Formula & Case & Functional & Remark & Fermi level position above the InAs VBM where the stable charge state changes between +2 and 0 [eV] & Fermi level position above the InAs VBM where the stable charge state changes between +1 and 0 [eV] \\
\hline
In dangling bond (backed by two As and two O) with Si in place of the In near the interface of Al2O3 on In-terminated InAs(001) & interface 1 (cation-terminated upper (001) face of InAs under Al2O3), 1.0 Å into InAs & HISS & one site in one model; one charge is only metastable; the defect moves or rebonds away from this site; the same calculation in HSE06 missed its lab check & 1.06 & 0.89 \\